First-principles data

[rMS-RPBEl] BiHfBa2O6 (R-3): electronic density of states near the Fermi level (within about 0.2 eV) = 0.242 states/eV per atom